Simulation summary

1. SrPdAg4 (space group F-43m, No. 216): DFT-HSE06 (remark: without LO-TO splitting) highest optical phonon frequency at Γ 220 cm-1
2. VNb2CN2 (space group Amm2), on the lattice of TaNb2CN2: DFT-HSE06 calculated VBM–CBM gap 0.00 eV
3. Sr2BiTaO6 (space group C2/m, No. 12): DFT-PBEsol K_0 136 GPa
4. Sc2MoAl2Ga (space group C2/m, No. 12), +5.4% shear deformation between [010] and [100]: DFT-HSE06 mean density of states in a window of roughly ±0.2 eV centred on E_F 0.518 states/eV per atom, strain energy 14.28 meV atom⁻¹, τ_shear 4.773 GPa
5. AcRhH6 (space group R-3m, No. 166): PET-OMat-S (machine-learned potential) volume 10.0 Å^3/atom
6. Na5LiO6 (space group Cm, No. 8): MACE-MPA-0 (machine-learned potential) volume 13.5 Å^3/atom
7. ilmenite-type nickel titanium trioxide, +4.5% strain along [1-100], no Poisson relaxation: DFT-r2SCAN (remark: not the ground state) highest spin magnetic moment among all atomic sites 1.670 Bohr magnetons, strain energy 20.85 meV atom⁻¹, uniaxial stress σ (positive in tension) 14.32 GPa [measured: unstrained NiTiO3 (R-3): ordered moment 2.3 μB (for Ni, neutron diffraction)]
8. B12SiC (space group R3m): vdW-DF-C09 (remark: doubtful: the cell and its end members may not have kept one structure) ΔE_mix vs. R-3m B6C and R-3m B6Si -21.53 meV atom⁻¹
9. YZn3As3 (space group P63/mmc, No. 194): DFT-r2SCAN formation energy per atom -0.69 eV/atom
10. CsH2N (space group P1): DFT-PBEsol volume 18.6 Å^3/atom
11. KIn2 (space group Imma, No. 74): HISS volume 32.1 Å^3/atom
12. Ca2SSe (space group R-3m, No. 166), (0001)-plane biaxial strain: -1.5%: DFT-PBEsol calculated VBM–CBM gap 1.80 eV
13. Ca2MgBiAs (space group Cmc21, No. 36): DFT (LDA) volume 26.0 Å^3/atom
14. Zn5S3Se2 (space group Cm): DFT-r2SCAN volume 20.8 Å^3/atom
15. Sn3SbO4F3 (space group R3, No. 146): WC formation energy per atom -1.60 eV/atom
16. Sn2SiGe5 (space group Cm, No. 8), under biaxial strain of +3% in the (001) plane, other dimensions fixed: GFN1-xTB (tight binding) strain energy 20.88 meV atom⁻¹, average of the two in-plane principal stresses (tension taken as positive) 4.024 GPa